Crystal, Symmetry, Case, Functional, Result
CuAu-ordered AlGaAs2, -, "substitutional Nb impurity at the Ga site, alloy with an ordered atomic arrangement", HSE06 hybrid DFT, nearest-neighbor Nb-As distance (charge state +1) 2.50 Å; displacement of Nb from the lattice site in charge state +1 0.03 Å; nearest-neighbor Nb-As distance (charge state 0) 2.53 Å; displacement of Nb from the lattice site in charge state 0 0.02 Å
InAl3As4, P-43m, "Nb on In's site, an ordered alloy", r2SCAN meta-GGA, nearest-neighbor Nb-As distance (charge state +2) 2.51 Å; displacement of Nb from the lattice site in charge state +2 0.02 Å; nearest-neighbor Nb-As distance (charge state +1) 2.54 Å; displacement of Nb from the lattice site in charge state +1 0.01 Å; nearest-neighbor Nb-As distance (charge state 0) 2.57 Å; displacement of Nb from the lattice site in charge state 0 0.01 Å